Calculated properties

Crystal & Space group & Functional & Result \\
\hline
Rb$_3$Ca$_2$PbF$_9$ & P$\bar{3}$m1 & r²SCAN & formation energy from the elements -3.36 eV atom⁻¹ \\
Zr4CuInN2 & P-6m2 & r²SCAN & average Zr Bader charge 1.55 e; average Cu Bader charge -1.32 e; average In Bader charge -0.96 e; average N Bader charge -1.97 e \\
BaPt2GaGe & I4mm & r²SCAN & calculated E$_g$^SOC 0.00 eV \\
Mn(H$_2$PO$_2$)$_2$ & R$\bar{3}$ & r²SCAN & hole effective mass along the c axis 36 m_e \\
2H-AuAlO$_2$ & - & HSE & calculated E$_g$ (direct) 2.64 eV; calculated E$_g$^SOC 1.71 eV; calculated direct band gap with SOC 2.35 eV \\
IrIn & C2/m & r²SCAN & formation energy from the elements -0.13 eV atom⁻¹ \\
Pd$_2$CuSb & Fm$\bar{3}$m & r²SCAN & Pd 4d orbital occupancy per atom 9.4; occupied Pd 4d band center relative to the Fermi level -3.38 eV; Cu 3d orbital occupancy per atom 9.8; occupied Cu 3d band center relative to the Fermi level -2.51 eV; Sb 5s orbital occupancy per atom 1.6; occupied Sb 5s band center relative to the Fermi level -10.28 eV \\
SrCa$_7$Mn$_5$Ti$_3$O$_{22}$ & P1 & r2SCAN+U & opposite-spin valence band edge below the VBM 0.13 eV; fully spin-polarised energy range at the bottom of the conduction band 0.50 eV \\
niobium ditelluride & R3m & r2SCAN+rVV10 & imaginary part of the dielectric constant due to interband transitions at 3 eV 9.3; imaginary part of the dielectric constant due to interband transitions at 5 eV 11 \\
Mg$_2$Zn & P6$_2$22 & r²SCAN & color coordinate L* 94; redness (a*) 0.00; b* (CIELAB color) 0.00; CIELAB chroma 0.00 \\
FrHBrCl & Pm & r2SCAN+rVV10 & H 1s orbital occupancy per atom 0.5; band center ε_1s − E$_{VBM}$ of occupied H states -5.00 eV; Br 4p orbital occupancy per atom 5.6; band center ε_4p − E$_{VBM}$ of occupied Br states -0.29 eV; Cl 3p orbital occupancy per atom 5.5; band center ε_3p − E$_{VBM}$ of occupied Cl states -2.10 eV \\
Ba$_3$GaO & Pm$\bar{3}$m & r2SCAN+rVV10 & R at λ = 450 nm 38 %; R at λ = 550 nm 38 %; R at λ = 633 nm 39 %; R at λ = 650 nm 39 % \\
Cu2AuGeTe4 & I-42m & r2SCAN+rVV10 & minimum copper–tellurium bond distance d$_{min}$ 2.54 Å; minimum germanium–tellurium bond distance d$_{min}$ 2.63 Å; minimum gold–tellurium bond distance d$_{min}$ 2.69 Å \\
Ba$_2$Rh$_5$As$_4$ & Fmmm & r²SCAN & Drude plasma energy ħΩ_p 3.01 eV; rms Fermi velocity ⟨v_F²⟩^(1/2) 3.77 ×10⁵ m/s; product of resistivity and mean free path 22.8 ×10⁻¹⁶ Ω m²; ω$_p$,min 2.28 eV; maximum Drude plasma frequency 3.99 eV; product of bulk resistivity and mean free path (ρ$_{0λ}$) along the optimal axis 13.9 ×10⁻¹⁶ Ω m² \\
BaRhPtIn2 & P4/nmm & r²SCAN & color coordinate L* 82; redness (a*) 3; b* (CIELAB color) 11; CIELAB chroma 11 \\
Ag$_2$NiRhO$_4$ & P2/m & r2SCAN+U & C11 208 GPa; C12 82.9 GPa; C13 103 GPa; C22 214 GPa; C23 103 GPa; C33 360 GPa \\